## amorphous InGaZnO4, O atom (bonded to 1 In and 2 Zn; 2.98 Å from the defect) at interstitial H (charge -1; as a hydroxyl; nearest metals Zn at 2.5 Å, Zn at 2.5 Å, Ga at 2.7 Å, In at 2.9 Å and Ga at 3.0 Å)
DFT (r2SCAN) results
remark: such values missed their lab check; a learned potential made the glass; it may ionize in a larger cell; metals trap two of the electrons, and in HSE06 such forms are almost never as stable as charge +1
¹⁷O quadrupole coupling constant (C_Q): 4.38 MHz
EFG tensor asymmetry: 0.34